Calculated properties

- single Mo adatom at a close-packed step on Mo(110) with Sn in every other edge site: transition-state theory on r²SCAN+rVV10 (remark: this method missed its lab check on barriers; the adatom is metastable, as it's lower once it enters or rearranges the surface; the slab's magnetism may be an artefact; the added element's arrangement is assumed; the prefactor is assumed, and may be tenfold off) rate per path of descending the step by exchange (25 °C) 2.5 s⁻¹, rate per path of descending the step by exchange (100 °C) 620 s⁻¹, rate per path of descending the step by exchange (250 °C) 330000 s⁻¹, rate per path of descending the step by exchange (400 °C) 1.1e+07 s⁻¹
- Si(OSiH3)(OH)2-OSiH3 + NH2OH(aq) (Si–O cleavage, attack via the etchant's O, SiO2 cluster model), 3 additional explicit H₂O, etchant at 1 mol L⁻¹, associative reaction path: ωB97M-V/C-PCM//B3LYP-D4 (remark: this method missed its lab check) Gibbs energy of the reactant complex relative to the separated reactants (25 °C) 30.8 kJ/mol, Gibbs energy of the first transition state relative to the separated reactants (Si-O forms, 25 °C) 53.8 kJ/mol, Gibbs energy of the intermediate relative to the separated reactants (adduct, 25 °C) 41.1 kJ/mol, Gibbs energy of the second transition state relative to the separated reactants (Si-O breaks, 25 °C) 97.7 kJ/mol, Gibbs energy of the product complex relative to the separated reactants (25 °C) 48.3 kJ/mol
- pair of neutral Li and Al atoms in vacuum, lowest state identified, atoms colliding head-on, vs. initial relative kinetic energy: scalar-relativistic ωB97M-V (remark: not checked against measurements) distance of closest approach (at 1000 eV) 0.1969 Å, distance of closest approach (at 3000 eV) 0.1028 Å
- amorphous InGaZnO_x (In/Ga/Zn molar ratio 3/1/2), O atom (bonded to 2 In, 1 Ga and 1 Zn; 2.92 Å from the defect) at an O vacancy holding two H (charge +2; as one H on metal and a hydroxyl; the missing O was bonded to 2 In, 1 Ga and 1 Zn; nearest metals In at 2.0 Å, In at 2.2 Å, Ga at 2.2 Å, Zn at 2.9 Å and Ga at 3.4 Å): DFT-r2SCAN (remark: not checked against measurements; a learned potential made the glass; without the cell's charged background, about 0.2 eV higher per unit of positive charge; with the core hole its sign may differ) initial-state O 1s binding-energy shift (relative to its element's mean in the defect-free film) 0.32 eV, initial-state O 1s binding-energy shift (relative to the same atom without the defect) 0.17 eV
- substitutional CO on the N site in a freestanding h-BN monolayer: DFT-HSE06 (remark: such values missed their lab check) transition level above valence band (+1/0) 0.16 eV, transition level relative to the vacuum level (+1/0) -6.41 eV, transition level above valence band (0/-1) 3.23 eV, transition level relative to the vacuum level (0/-1) -3.34 eV
- water-solvated [B(H3SiO4)(OH)2] complex, trigonal planar, singlet, ligand bound by 1 O, protonated at O ×3; ligand, in any protonation state: silicate: B3LYP-D4/C-PCM with no outer waters bond length from B to the ligand's O 1.374 Å, bond length from B to hydroxide 1.369 Å
- the gas-phase dissociative electron attachment e⁻ + Co(SiCl3)(CO)3 → Co(SiCl3)(CO)2⁻ + CO: B2GP-PLYP-D3(BJ)//ωB97X-D3(BJ) (remark: not checked against measurements; the double hybrid and the other functionals disagree; spin-contaminated) thermochemical threshold energy at 0 K 0.56 eV
- non-crystalline SiO2 carrying 4.1 fluorine atoms per nm² of surface, Al atom (in C2H6Al; bonded to 2 C, and to O and F of the surface) of reacted AlMe3 (split into C2H6Al (on F and O) and CH3 (on Si)), adsorption density 0.69 nm⁻²: r²SCAN on r²SCAN+rVV10 geometries (remark: one small patch, and a learned potential made the glass; the surface is metastable, as it has a lower form; other products may be lower) Bader charge of Al (ground state) 2.35 e, Bader charge of Al (with the core hole, counting its charge) 2.55 e, adsorbate's gain of Bader electrons with the core hole (which overstates the charge transfer) 0.19
- clean Ru(0001), C atom (bonded to H and 2 C, and to Ru of the surface; C-C 1.44 Å, C-surface Ru 2.59 Å) of intact adsorbed PhSH, adsorption density 0.99 nm⁻²: RPBE ΔSCF on r²SCAN+rVV10 geometries (remark: not checked against measurements; at best metastable, as a reacted form is lower) core-level C 1s binding-energy shift (relative to C bonded to H and 2 C in gaseous PhSH, 1.39 and 1.40 Å from its heavy neighbours, after adding the adsorbate-free surface's work function) -0.63 eV
- gaseous HfCl2I, name: dichloroiodohafnium: ωB97M-V//ωB97X-D3(BJ) Hf 5d share of the extra electron's orbital in the relaxed anion 56 %, Hf 6s share of the extra electron's orbital in the relaxed anion 38 %, share of the extra electron's orbital in the relaxed anion that lies outside the free atoms' occupied shells 6 %, root-mean-square radius of the extra electron's orbital in the relaxed anion 2.0 Å
- unsupported (111) nanosheet comprising 3 cationic layers of orthorhombic Pca21-Hf0.5Zr0.5O2, polar axis along c, alternating Hf and Zr planes, 4 H2O adsorbed on each surface and 1 H⁺ transferred from the positive to the negative surface per 45 Å² cell: r²SCAN+rVV10 (remark: not checked against measurements) spacing between cation layers 1 and 2 (counted from the polarization's positive face) 2.952 Å, spacing between cation layers 2 and 3 (counted from the polarization's positive face) 2.939 Å
- elementary step AlH3Cl* → AlH2Cl* + H* at the Al/Sc-terminated (111) surface of Al3Sc: RPBE//rev-vdW-DF2 (remark: the saddle has no imaginary mode on a rigid slab; the saddle is mainly another motion than the bond's breaking; the top lies below the separated reactants or products) activation barrier from the adsorbed reactant -0.08 eV
- elementary step Rh(CH3C(CH2)CH3)(PF3)2* → Rh(PF3)2* + CH3C(CH2)CH3* over Al–Rh-terminated RhAl(110): harmonic transition-state theory on rev-vdW-DF2 (remark: this method missed its lab check on barriers; no saddle was found on the path) log10 of the backward rate constant in s⁻¹ (300 °C, per site at unit coverages) 9.1
- surface reaction AlH2Cl_ads → AlHCl_ads + H_ads on single-crystal W(110): rev-vdW-DF2 Al-H distance in the transition state (breaking bond) 1.91 Å, magnitude of the transition state's imaginary frequency (rigid slab) 220 cm-1, net Bader charge on the adsorbate in the transition state -0.27 e, zero-point correction to the forward barrier -0.04 eV
- a-GaZnO (Ga:Zn = 2:1), O vacancy (charge +1; the missing O was bonded to 2 Ga and 1 Zn; nearest metals Zn at 1.9 Å, Ga at 1.9 Å, Ga at 2.5 Å, Ga at 3.1 Å and Ga at 3.2 Å): DFT-HSE06 (remark: not checked against measurements; a learned potential made the glass) energy relative to the mean of the two neighbouring charge states (positive if this form is never stable) 0.77 eV
- wurtzite-type AlN with beryllium substituted on 8.33% and titanium on 8.33% of the cation sites, σ = 0, monodomain, single SQS configuration, Al40Be4Ti4N48: r²SCAN+rVV10 clamped-ion piezoelectric constant e33 -0.52 C/m², internal-strain part of the piezoelectric constant e33 2.28 C/m², clamped-ion elastic constant C33 452 GPa
- hydroxylated (001) surface of monoclinic HfO2, bearing 7.6 bridging OH groups per square nanometre, reaction O-H* + TaCl5 → O-TaCl4* + HCl (first ligand exchange), 1.06 nm² slab cell: ωB97M-V//r²SCAN+rVV10 (remark: not checked against measurements) adsorption energy before reaction (negative if bound) -2.56 eV, reaction energy (from the separated reactants to the separated products, at the best site found) -2.21 eV
- wurtzite-phase GaN, (0001)-oriented film, -3% biaxial strain: DFT (LDA) (remark: not checked against measurements) lattice constant a 3.058 Å, lattice constant c 5.218 Å
- HfF4 (amorphous), ligand transfer F* + Hhfac → hfac* + HF, which hands hfac to a top Hf atom (originally bonded to 6 F), lateral cell area of 1.39 nm²: RPBE//r²SCAN+rVV10 (remark: r2SCAN+rVV10 missed its lab check on barriers; a lower path may exist; one site of one small amorphous model; the saddle may be that of another motion) activation barrier (from the adsorbed state) 1.32 eV, transition-state energy (relative to the separated reactants) 1.46 eV, reverse barrier (from the adsorbed products) 0.01 eV
- aqueous F⁻ attack on cluster-modeled low-k organosilicate (SiF3-CH3) with Si-C bond rupture, 2 additional explicit H₂O, etchant at 1 mol L⁻¹, associative reaction path: DLPNO-CCSD(T)/CBS//B3LYP-D4 plus ωB97M-V/SMD solvation (remark: this method missed its lab check; no saddle was found, so a constrained structure stands in for it; in ωB97M-V/SMD it lies below a neighboring minimum, so is no barrier from that side) Gibbs energy of the first transition state relative to the separated reactants (Si-F forms, 25 °C) 31.8 kJ/mol
- gas-phase dissociative ionization e⁻ + BCl2(acac) → BCl(acac)⁺ + Cl + 2 e⁻, acac: acetylacetonato: ωB97M-V//ωB97X-D3(BJ) (remark: not checked against measurements) thermochemical threshold energy at 0 K 9.48 eV
- gas-phase dissociative electron attachment e⁻ + ZrCl3(NHMe) → ZrCl2(NHMe)⁻ + Cl: ωB97M-V//ωB97X-D3(BJ) (remark: not checked against measurements) thermochemical threshold energy at 0 K 4.11 eV
- aqueous [AuBr4]⁻, square planar, singlet: ωB97M-V/SMD//B3LYP-D4 with no outer waters HOMO energy -9.246 eV, LUMO energy (may be a diffuse state) -2.290 eV, continuum solvation energy -178.1 kJ/mol, dipole moment (about the center of mass) 0.00 D
- unsupported (110) nanosheet comprising 8 cationic layers of orthorhombic Pca21-ZrO2, ε_biaxial = -3%, bare slab, polar axis ∥ [001]: r²SCAN+rVV10 (remark: not checked against measurements; it may have no barrier to the lower form; only metastable) mean bond length of O bound to 2 cations (at the face with the lower vacuum level) 2.03 Å, mean Bader charge of O bound to 2 cations (at the face with the lower vacuum level) -1.27 e, mean bond length of O bound to 3 cations (at the face with the lower vacuum level) 2.09 Å, mean Bader charge of O bound to 3 cations (at the face with the lower vacuum level) -1.31 e
- gaseous GeMe3(NiPr2): PBE0-D3(BJ) Ge-C distance (centre to ligand) 1.950 Å, Ge-N distance (centre to ligand) 1.847 Å, intrinsic atomic orbital charge on the central Ge 1.09 e, Bader charge on the central Ge 1.76 e
- gaseous OsS, name: osmium monosulfide: CCSD(T)//ωB97X-D3(BJ) (remark: not checked against measurements; includes a large, rough spin-orbit shift) vertical electron affinity 2.25 eV, adiabatic electron affinity 2.27 eV, anion vertical detachment energy 2.27 eV
- clean Si(001)-2×1, with its top layer of Ge, reaction Pb (adatom) + Ge (top layer) → Pb (top layer) + Ge (adatom) (incorporation of an adatom), periodic cell with a 2.36 nm² cross section: r²SCAN+rVV10 change in the cell's outward dipole (with Pb in the top layer, and the Ge atom that it displaced as an adatom nearby, from the slab with Pb as an adatom) -0.07 e Å
- Ga2O3 in the amorphous state, O atom (bonded to 3 Ga at 1.83 to 1.92 Å), undefected host, quenched structure no. 1: r²SCAN with semicore states (remark: such values missed their lab check; a learned potential made the glass) quadrupole coupling C_Q of ¹⁷O 5.50 MHz
- GeCl4 adsorbed on hydroxylated anatase TiO2(001), with 4.7 terminal OH per nm², coverage 0.78 per nm², intact: r²SCAN+rVV10 (remark: not checked against measurements; the real surface's reconstruction is left out) adsorption energy (negative if bound) -0.50 eV
- SiF2N(CH3)2 adsorbed on the (010) surface of NiSi with mixed Ni/Si termination (lattice parameters b < a < c): r²SCAN+rVV10//rev-vdW-DF2 (remark: the same calculation in rev-vdW-DF2 missed its lab check) formation energy (against CH4(g), NH3(g), SiH4(g), HF(g) and H2(g)) -2.90 eV
- β-Si3N4 (space group P63/m, No. 176), Rh_{Si}, spin magnetic moments of 1 and 0 μB in charge states -2 and -3, respectively, metastable in charge state -2: DFT-HSE06 (remark: one charge is never the lowest (negative U); the spin is unsure; a lower electronic state was found; such values missed their lab check) relaxation energy (charge -2, from the geometry of charge -3) 1.81 eV, relaxation energy (charge -3, from the geometry of charge -2) 1.25 eV
- gas-phase dissociation NiF(dmamp) → Ni(dmamp) + F, dmamp: 1-dimethylamino-2-methyl-2-propoxo: r²SCAN-D4//ωB97X-D3(BJ) (remark: not checked against measurements) bond dissociation energy at 0 K 5.52 eV